DFT results

SG4 run on GaK3H6 in #225 finished: computed E_gap = 1.5 eV